First-principles data

Compound	Space group	Functional	Result
Cu6AuSi2	C2/m	r2SCAN	principal component of the electric field gradient at the silicon site -1.18 ×10²¹ V/m²; quadrupole asymmetry parameter for silicon 0.80
Co2 Cr1 Mo1	P4/mmm	r2SCAN	principal component of the electric field gradient at the molybdenum site 0.51 ×10²¹ V/m²; quadrupole asymmetry parameter for molybdenum 0.00; magnitude of the Mo quadrupole coupling constant 0.271 MHz; highest-frequency Mo NQR line 0.081 MHz; principal component of the electric field gradient at the chromium site 0.95 ×10²¹ V/m²; quadrupole asymmetry parameter for chromium 0.00
RbK2GdV2O8	P-3m1	r2SCAN	principal component of the electric field gradient at the vanadium site -2.69 ×10²¹ V/m²; quadrupole asymmetry parameter for vanadium 0.00; magnitude of the V quadrupole coupling constant 3.39 MHz; highest-frequency V NQR line 0.726 MHz
In1 Mg14 Sc1	P4/mmm	r2SCAN	principal component of the electric field gradient at the scandium site 0.72 ×10²¹ V/m²; quadrupole asymmetry parameter for scandium 0.00; magnitude of the Sc quadrupole coupling constant 3.84 MHz; highest-frequency Sc NQR line 0.822 MHz; principal component of the electric field gradient at the indium site -1.10 ×10²¹ V/m²; quadrupole asymmetry parameter for indium 0.00
Sc3Hf3FeTe2	Amm2	r2SCAN	principal component of the electric field gradient at the iron site 4.63 ×10²¹ V/m²; quadrupole asymmetry parameter for iron 0.62; principal component of the electric field gradient at the tellurium site -12.2 ×10²¹ V/m²; quadrupole asymmetry parameter for tellurium 0.17
Ba3Ta2O8	R-3m	r2SCAN	principal component of the electric field gradient at the tantalum site -1.38 ×10²¹ V/m²; quadrupole asymmetry parameter for tantalum 0.00; magnitude of the Ta quadrupole coupling constant 106 MHz; highest-frequency Ta NQR line 22.7 MHz
Sr2MoO4	Pbca	r2SCAN+U	principal component of the electric field gradient at the strontium site -5.33 ×10²¹ V/m²; quadrupole asymmetry parameter for strontium 0.14; magnitude of the Sr quadrupole coupling constant 39.3 MHz; highest-frequency Sr NQR line 6.54 MHz; principal component of the electric field gradient at the molybdenum site -9.01 ×10²¹ V/m²; quadrupole asymmetry parameter for molybdenum 0.19
Hf2 Zr13	P-1	r2SCAN	principal component of the electric field gradient at the hafnium site -6.58 ×10²¹ V/m²; quadrupole asymmetry parameter for hafnium 0.42; magnitude of the Hf quadrupole coupling constant 536 MHz; highest-frequency Hf NQR line 113 MHz
Pd8 Sc1	I4/mmm	r2SCAN	principal component of the electric field gradient at the scandium site -0.18 ×10²¹ V/m²; quadrupole asymmetry parameter for scandium 0.00; magnitude of the Sc quadrupole coupling constant 0.936 MHz; highest-frequency Sc NQR line 0.201 MHz
Ag2 Ga7 Sr3	R-3m	r2SCAN	principal component of the electric field gradient at the silver site -4.20 ×10²¹ V/m²; quadrupole asymmetry parameter for silver 0.00
Ba2Ag4AuZn3	P-4m2	r2SCAN	principal component of the electric field gradient at the barium site -1.51 ×10²¹ V/m²; quadrupole asymmetry parameter for barium 0.94; magnitude of the Ba quadrupole coupling constant 8.64 MHz; highest-frequency Ba NQR line 4.91 MHz
La2 N4 W1	Fddd	r2SCAN	principal component of the electric field gradient at the lanthanum site -24.9 ×10²¹ V/m²; quadrupole asymmetry parameter for lanthanum 0.50; magnitude of the La quadrupole coupling constant 124 MHz; highest-frequency La NQR line 25.9 MHz; principal component of the electric field gradient at the tungsten site -26.7 ×10²¹ V/m²; quadrupole asymmetry parameter for tungsten 0.78
N1 Pt1 Ti2	Cmcm	r2SCAN	principal component of the electric field gradient at the nitrogen site 0.83 ×10²¹ V/m²; quadrupole asymmetry parameter for nitrogen 0.15; magnitude of the N quadrupole coupling constant 0.408 MHz; highest-frequency N NQR line 0.321 MHz
RbUI2Br8	P-1	r2SCAN+rVV10	principal component of the electric field gradient at the rubidium site 1.94 ×10²¹ V/m²; quadrupole asymmetry parameter for rubidium 0.34; magnitude of the Rb quadrupole coupling constant 6.25 MHz; highest-frequency Rb NQR line 3.18 MHz; principal component of the electric field gradient at the iodine site 162 ×10²¹ V/m²; quadrupole asymmetry parameter for iodine 0.06
O12 Pa1 Rb2 Te3	R-3m	r2SCAN	principal component of the electric field gradient at the rubidium site -0.52 ×10²¹ V/m²; quadrupole asymmetry parameter for rubidium 0.00; magnitude of the Rb quadrupole coupling constant 1.68 MHz; highest-frequency Rb NQR line 0.840 MHz; principal component of the electric field gradient at the tellurium site -10.5 ×10²¹ V/m²; quadrupole asymmetry parameter for tellurium 0.54
K3 Pa1 S8 Y3	R-3m	r2SCAN+rVV10	principal component of the electric field gradient at the potassium site -1.66 ×10²¹ V/m²; quadrupole asymmetry parameter for potassium 0.35; magnitude of the K quadrupole coupling constant 2.41 MHz; highest-frequency K NQR line 1.23 MHz; principal component of the electric field gradient at the yttrium site 2.28 ×10²¹ V/m²; quadrupole asymmetry parameter for yttrium 0.10
Ag1 Al1 P2 S6	C2	r2SCAN+rVV10	principal component of the electric field gradient at the silver site -2.34 ×10²¹ V/m²; quadrupole asymmetry parameter for silver 0.23; principal component of the electric field gradient at the aluminum site -0.60 ×10²¹ V/m²; quadrupole asymmetry parameter for aluminum 0.13; magnitude of the Al quadrupole coupling constant 2.14 MHz; highest-frequency Al NQR line 0.640 MHz
La2RuRh3Ge4	P-4m2	r2SCAN	principal component of the electric field gradient at the lanthanum site -8.62 ×10²¹ V/m²; quadrupole asymmetry parameter for lanthanum 0.06; magnitude of the La quadrupole coupling constant 43.0 MHz; highest-frequency La NQR line 9.20 MHz
Al6 Ga12 Sn1	R-3m	r2SCAN	principal component of the electric field gradient at the aluminum site -0.62 ×10²¹ V/m²; quadrupole asymmetry parameter for aluminum 0.87; magnitude of the Al quadrupole coupling constant 2.19 MHz; highest-frequency Al NQR line 0.591 MHz; principal component of the electric field gradient at the tin site -0.42 ×10²¹ V/m²; quadrupole asymmetry parameter for tin 0.00
Cu1 Hf4 P1	P4/mcc	r2SCAN	principal component of the electric field gradient at the hafnium site 7.74 ×10²¹ V/m²; quadrupole asymmetry parameter for hafnium 0.68; magnitude of the Hf quadrupole coupling constant 631 MHz; highest-frequency Hf NQR line 129 MHz; principal component of the electric field gradient at the copper site 3.92 ×10²¹ V/m²; quadrupole asymmetry parameter for copper 0.00
Sc2Mn4Si5	Ibam	r2SCAN	principal component of the electric field gradient at the scandium site 0.66 ×10²¹ V/m²; quadrupole asymmetry parameter for scandium 0.17; magnitude of the Sc quadrupole coupling constant 3.49 MHz; highest-frequency Sc NQR line 0.746 MHz
Mg4 Pt5 V1	P4/mmm	r2SCAN	principal component of the electric field gradient at the vanadium site 2.70 ×10²¹ V/m²; quadrupole asymmetry parameter for vanadium 0.54; magnitude of the V quadrupole coupling constant 3.39 MHz; highest-frequency V NQR line 0.704 MHz
Ag1 As1 Ba1	P63/mmc	r2SCAN+rVV10	principal component of the electric field gradient at the barium site -1.78 ×10²¹ V/m²; quadrupole asymmetry parameter for barium 0.00; magnitude of the Ba quadrupole coupling constant 10.2 MHz; highest-frequency Ba NQR line 5.08 MHz; principal component of the electric field gradient at the silver site 20.5 ×10²¹ V/m²; quadrupole asymmetry parameter for silver 0.00
BaSr3Ag4	Pm	r2SCAN	principal component of the electric field gradient at the barium site -5.37 ×10²¹ V/m²; quadrupole asymmetry parameter for barium 0.78; magnitude of the Ba quadrupole coupling constant 30.7 MHz; highest-frequency Ba NQR line 16.8 MHz